First-principles data

r²SCAN+rVV10 run on adsorbed PCl3 on amorphous Al2O3 at an OH coverage of 7.2 groups per nm², intact molecule, surface coverage 0.90 nm^-2 (remark: not checked against measurements; one small patch, and a learned potential made the glass; the surface is metastable, as it has a lower form; at best metastable, as a reacted form is lower in r2SCAN+rVV10) finished: adsorption energy (negative if bound) = -0.74 eV
HSE06-D3//r²SCAN+rVV10 run on Hf(OiPr)4 adsorbed on Si(100)-(2×1), with one OH and one H on each dimer, and every OH on the same side of the row, intact molecule, surface coverage 0.42 nm^-2 (remark: not checked against measurements; counts from the monomer, though the vapour can be largely dimers) finished: adsorption energy (negative if bound) = -1.46 eV
RPBE-D3//r²SCAN+rVV10 run on Ta(NtBu)(NMe2)3 adsorbed on α-cristobalite SiO2(101) with 4.9 single silanols per nm², intact molecule, surface coverage 0.61 nm^-2 (remark: the same calculation in r2SCAN+rVV10 missed its lab check; at best metastable, as a reacted form is lower in r2SCAN+rVV10) finished: adsorption energy (negative if bound) = -1.11 eV
r²SCAN+rVV10//rev-vdW-DF2 run on Al(CH3)3 on CH3-precovered Mo(110) (3.6 CH3/nm²), surface cell area 1.12 nm² (remark: the same calculation in rev-vdW-DF2 missed its lab check on clean surfaces) finished: adsorption energy (negative if bound) = -1.82 eV
ωB97M-V//r²SCAN+rVV10 run on MeOH adsorbed on hydroxylated monoclinic HfO2(-111), with 2.3 terminal OH, 2.3 bridging OH and 2.3 H2O per nm², intact molecule, surface coverage 0.76 nm^-2 (remark: not checked against measurements) finished: adsorption energy (negative if bound) = -1.19 eV
RPBE-D3//r²SCAN+rVV10 run on adsorbed NF3 on β-Si3N4(0001) with surface densities of 6.0 nm⁻² NH2 and 6.0 nm⁻² NH, intact molecule, surface coverage 0.67 nm^-2 (remark: not checked against measurements) finished: adsorption energy (negative if bound) = -0.15 eV
rev-vdW-DF2 run on trisilylamine adsorbed on W(110), with half a layer of O in threefold hollows (2×1), intact molecule, surface coverage 0.88 nm^-2 (remark: not checked against measurements; at best metastable, as a reacted form is lower in r2SCAN+rVV10) finished: adsorption energy (negative if bound) = -0.85 eV
RPA@PBEsol//r²SCAN+rVV10 run on acetic acid adsorbed on hydroxylated anatase TiO2(001), with 4.7 terminal OH per nm², coverage 0.78 per nm², intact (remark: not checked against measurements; the real surface's reconstruction is left out) finished: adsorption energy (negative if bound) = -0.65 eV
r²SCAN+rVV10//rev-vdW-DF2 run on H2 adsorbed on Ru(0001) precovered with 1.3 dmpd per nm², 1.59 nm² cell, dmpd: 2,4-dimethylpentadienyl (remark: the same calculation in rev-vdW-DF2 missed its lab check on clean surfaces) finished: adsorption energy (negative if bound) = -0.68 eV
HSE06-D3//r²SCAN+rVV10 run on H2S adsorbed on hydroxylated monoclinic ZrO2(-111), with 2.3 terminal OH, 2.3 bridging OH and 2.3 H2O per nm², intact molecule, surface coverage 0.75 nm^-2 (remark: not checked against measurements) finished: adsorption energy (negative if bound) = -0.73 eV
rev-vdW-DF2 run on adsorbed ZnCl2 on Ir(111) (remark: this method missed its lab check) finished: adsorption energy (negative if bound) = -1.76 eV, formation energy (against Zn(s), HCl(g) and H2(g)) = -2.55 eV
rev-vdW-DF2 run on H2O/O-terminated TiN(111), the O filling every site of the would-be next N layer, intact molecule, surface coverage 1.08 nm^-2 (remark: not checked against measurements; an idealized termination) finished: adsorption energy (negative if bound) = -0.18 eV